Compound; Symmetry; Case; Theory; Result
CrRbTeO6; P312; pressurized to 10 GPa; DFT-PBEsol; "unit-cell parameter a 5.073 Å; unit-cell parameter c 5.299 Å; density ρ 5.077 g/cm³; average nearest-neighbor distance 1.937 Å; shortest Te–neighbor distance in the first coordination shell 1.931 Å; d_max from Te to its first coordination shell 1.931 Å"
MoTiAs2; Pmc21; -1% uniaxial deformation along [001]; DFT-r2SCAN; "unit-cell parameter a 3.436 Å; b-axis lattice constant 6.426 Å; unit-cell parameter c 6.040 Å; density ρ 7.314 g/cm³; average nearest-neighbor distance 2.505 Å; shortest Ti–neighbor distance in the first coordination shell 2.495 Å"
Ge3Si2C; Cm; (001)-plane biaxial strain: +1%; DFT-r2SCAN; "unit-cell parameter a 12.40 Å; b-axis lattice constant 3.664 Å; unit-cell parameter c 5.206 Å; density ρ 4.443 g/cm³; average nearest-neighbor distance 2.147 Å; shortest C–neighbor distance in the first coordination shell 2.021 Å"
Co4Ga3Al; R-3m; at 1.5 GPa; DFT-r2SCAN; "unit-cell parameter a 4.004 Å; unit-cell parameter c 19.62 Å; density ρ 8.629 g/cm³; average nearest-neighbor distance 2.441 Å; shortest Co–neighbor distance in the first coordination shell 2.432 Å; d_max from Co to its first coordination shell 2.474 Å"
RhRuZr6; I4/mmm; (001)-plane biaxial strain: -1.2%; DFT-r2SCAN; "unit-cell parameter a 4.604 Å; unit-cell parameter c 15.06 Å; density ρ 7.815 g/cm³; average nearest-neighbor distance 2.899 Å; shortest Zr–neighbor distance in the first coordination shell 2.824 Å; d_max from Zr to its first coordination shell 3.782 Å"
Sn2SrSe3; Immm; -; DFT-HSE06; "unit-cell parameter a 4.328 Å; b-axis lattice constant 6.101 Å; unit-cell parameter c 13.02 Å; density ρ 5.429 g/cm³; average nearest-neighbor distance 3.035 Å"
Zn2HgCdS4; I-42m; -; DFT-HSE06; "unit-cell parameter a 5.631 Å; unit-cell parameter c 11.46 Å; density ρ 5.229 g/cm³; average nearest-neighbor distance 2.412 Å; shortest S–neighbor distance in the first coordination shell 2.369 Å; d_max from S to its first coordination shell 2.550 Å"
Pb2CdSnTe4; R3m; at 2 GPa; DFT-HSE06; "unit-cell parameter a 4.451 Å; unit-cell parameter c 43.21 Å; density ρ 7.766 g/cm³; average nearest-neighbor distance 3.112 Å; shortest Sn–neighbor distance in the first coordination shell 3.123 Å; d_max from Sn to its first coordination shell 3.131 Å"